Computed values

Within r2SCAN meta-GGA, tetragonal Sc₂TiAl (#123) is found to have a formation enthalpy of -0.24 eV per atom.